Simulation summary

revPBE run on (100) intermetallic InSn surface (space group C2/m, monoclinic), film thickness 10.8 Å finished: average DOS within approximately ±0.2 eV of the Fermi level = 0.488 states/eV per atom
DFT-PBE run on TaWN2 (tantalum tungsten nitride) (space group Imm2, orthorhombic) finished: unit-cell edge length a = 2.924 Å, b-axis length = 5.777 Å, unit cell dimension c = 5.041 Å